We ran r2SCAN on the H-decorated V_N near the interface between SiO2 and the polar GaN surfaces (1.3 Å inside GaN from interface 1, SiO2/GaN on the (0001) Ga face) (remark: one site in one model; its depth differs with its charge; this method missed its lab check) and found that its Ga-H bond length (charge state +2) is 1.517 Å, its harmonic Ga-H stretch wavenumber (charge state +2) is 2154 cm-1, its anharmonic Ga-H stretch wavenumber (charge state +2) is 2102 cm-1, its harmonic Ga-D stretch wavenumber (charge state +2) is 1535 cm-1 and its anharmonic Ga-D stretch wavenumber (charge state +2) is 1508 cm-1.